Computed values

Zr₆CoAlSb (space group P6̄2m) by MACE-MPA-0 (machine-learned potential) (remark: doubtful: it relaxed to a cell whose proportions differ from the given one's by over 8%) → formation energy per atom -0.5 eV per atom
Li4ZrTiO6 (space group C2) by LDA (remark: doubtful: it includes the strain energy of another functional's geometry) → formation energy per atom -3.0 eV per atom
3R-CuYO₂(112̄0) slab, 7.0 Å film by r2SCAN+rVV10 → valence band maximum below the vacuum level 4.1 eV
La₄S₅O (space group Cm) by PBE → average volume per atom 26 Å3/atom
HfZrBr7Cl (space group P1) by rVV10 (remark: doubtful: it includes the strain energy of another functional's geometry) → mixing enthalpy with respect to P2 HfZrCl₈ and P2 HfZrBr₈ 0.664 meV atom⁻¹
caesium oxide(112̄0) slab (space group R3̄m), 10.7 Å film by PBE0@PBE → valence band maximum below the vacuum level 3.6 eV
In₂AlNAs₂ (space group Imm2), neutral V_Al defect, 30-atom cell, from the pure elements by LDA (remark: doubtful: it includes the strain energy of another functional's geometry) → E_form 2.7 eV
Ga2AlAs2Sb (space group P3m1), (11-20) surface, 10.4 Å film by PBEsol → electron affinity χ 4.2 eV
W3SeS5, sheet by optB88-vdW (remark: doubtful) → valence band maximum below the vacuum level 5.8 eV
In₅P₂AsSb₂ (space group P1), neutral Asᵢ defect, 30-atom cell by r2SCAN → maximum change in position of a host atom 1.198 Å
zinc-blende GeC (space group F-43m) by GFN1-xTB (tight binding) → bulk modulus K 159 GPa
TaNiSi(110) slab (space group F4̄3m), 6.0 Å film by PBEsol → surface energy 2.2 J/m²
MoReS₃Te (space group P3m1), neutral Reᵢ defect, 24-atom cell by PBE+D3(BJ) → maximum change in position of a host atom 1.646 Å
α-quartz SiO2 (space group P3121), (0001) surface, 5.5 Å film by PBEsol → calculated energy band gap 3.4 eV [observed: bulk SiO2 (quartz, P3121): band gap = 9.0 eV (approximate)]
WAlN2 (space group P3m1), (11-20) surface, 8.9 Å film by PBEsol → surface energy 1.5 J/m²
In₃GaAl₂As₂Sb₄ (space group C2) by LDA → D(E) averaged from about 0.4 eV below to about 0.4 eV above E_F 0.392 states/eV per atom
WMoSe4 (space group Pmmn), sheet, 1 layer by optB88-vdW → cleavage energy E_cl 0.4 J/m²
InGa₃As₃Sb(010) slab (space group Cm), 10.4 Å film by WC → electron affinity χ 4.2 eV
KNaTa₂O₆ (space group P4/mmm) by HSE06@PBE → calculated width of the largest electronic gap close to E_F 3.950 eV, calculated occupied-unoccupied gap 3.950 eV
Fe₅PtNi₄ (space group P2/m), Cu_Ni defect (next to 8 Fe, 3 Ni and 1 Pt), 25% Cu by PBE → D(E) averaged from about 0.4 eV below to about 0.4 eV above E_F 0.771 states/eV per atom, DOS spin polarization near E_F -48.28 %, total spin moment per cell 15.65 μ_B, maximum site-projected spin moment 2.710 μ_B
GeSiC₂ (space group P3m1), neutral Ge_C defect (next to 4 Si), 32-atom cell, from the pure elements by BLYP (remark: doubtful: it includes the strain energy of another functional's geometry) → E_form 5.9 eV
CrSi2-type HfSn₂ by PBEsol → formation energy per atom -0.4 eV per atom
Hf2Pd (space group I4/mmm), (100) surface, 4.9 Å film by PBEsol → average distance from each atom to its closest neighbor 2.794 Å, slab thickness d between the centres of the outermost atoms 3.268 Å, minimum distance between any two atoms 2.753 Å
PtPdGeSi(010) slab (space group P2₁/m), 7.2 Å film by PBEsol → average distance from each atom to its closest neighbor 2.406 Å, slab thickness d between the centres of the outermost atoms 5.686 Å, minimum distance between any two atoms 2.362 Å
ZrGa₃, (100) thin film, about 10 Å thick by LDA → WF 4.4 eV
CsO₃Cl(100) slab (space group Pmn2₁), 6.6 Å film by PW91 → calculated energy band gap 5.6 eV
LiPtIn₂ (space group Fm3̄m), neutral V_Li defect, 32-atom cell by PBE → D(E) averaged from about 0.4 eV below to about 0.4 eV above E_F 0.273 states/eV per atom
MgAu₂TiGe₂ (space group R3m) by PBEsol → formation energy per atom -0.4 eV per atom
In2GaP2As (space group Imm2), (010) surface, 12.3 Å film by LDA → electron affinity χ 4.4 eV
BiSbSeTe₂ (space group P2/m) by optB88-vdW (remark: doubtful: it includes the strain energy of another functional's geometry) → formation energy per atom -0.2 eV per atom
Ca₃S₂Se (space group P6̄m2) by PBEsol → m_e* 0.57 m0
CaMgH4 (space group P21/m) by PBE → bulk modulus K 41 GPa